DFT results

Within r2SCAN+rVV10, diethylzinc adsorbed on a full inhibitor layer of (dimethylamino)trimethylsilane (bound by SiMe3(NMe2) + H* → SiC3H9* + C2H7N; 2.5 per nm²), less one molecule per cell, on amorphous HfO2 surface bearing 6.7 OH groups per nm² (1.19 nm² cell) (remark: one patch of a glass that a learned potential made) is found to have a shortest distance from the molecule's Zn to the surface's O of 2.16 Å, a height of the precursor's Zn above the undisturbed layer's top heavy atom of -2.8 Å and a net Bader charge of the adsorbed molecule of -0.04 e.